Simulation summary

PBEsol gives delafossite PdCoO2 (R-3m) (+1.5% uniaxial strain along [0001]) a strain energy of 3.200 meV atom⁻¹ and a uniaxial stress σ (positive in tension) of 6.854 GPa. r2SCAN predicts that BeZn<sub>4</sub>Se<sub>3</sub>Te<sub>2</sub> (Imm2, No. 44) (uniaxial strain ε = -0.5% along [010]) has a cell volume per atom of 23.8 Å^3/atom. r2SCAN predicts that Ru<sub>2</sub>Ni (P-3m1, No. 164) (+2.4% biaxial strain in (0001), no Poisson relaxation) has an electrical resistivity at 300 K of 22.6 μΩ·cm. PBEsol gives BaPtInSn<sub>2</sub> (Imm2, No. 44) an E<sub>form</sub> of -0.70 eV per atom. PBEsol gives Lu<sub>2</sub>NBi (P4/nmm, No. 129) a modulus of rigidity (Hill average) of 26.01 GPa, an aggregate Young's modulus Y (VRH) of 70.55 GPa, an elastic stiffness constant C<sub>11</sub> of 130.6 GPa, an elastic stiffness constant C<sub>12</sub> of 125.6 GPa, an elastic stiffness constant C<sub>13</sub> of 26.08 GPa and an elastic stiffness constant C<sub>33</sub> of 139.3 GPa. r2SCAN gives MgTiPtZn (F-43m, No. 216) a cell volume per atom of 15.5 Å^3/atom. HSE06 gives Co<sub>2</sub>ZnSn (Fm-3m, No. 225) a total magnetic moment per atom of 0.84 μ_B/atom. LDA gives NbN (I4<sub>1</sub>md, No. 109) (+2.4% biaxial strain in (001), no Poisson relaxation) a calculated minimum vertical band gap of 0.468 eV.